Computed values

Compound; Symmetry; System; Functional; Result; measured
Ta2V3W; #166; -; r2SCAN; volume 15.5 Å³ per atom; -
HP-Bi2O3; P31c; +1.6% biaxial strain in the (10-10) plane; r2SCANh+SOC; computed band gap 2.72 eV; unstrained Bi2O3 (P21/c): band gap 2.8 eV (approximate)
YIn; R-3m; -; PBEsol; "polycrystalline transverse sound velocity 1.923 km/s; Debye temperature (elastic) 218.2 K"; -
Ti5MoN6; P-3m1; -; HISS; volume 9.3 Å³ per atom; -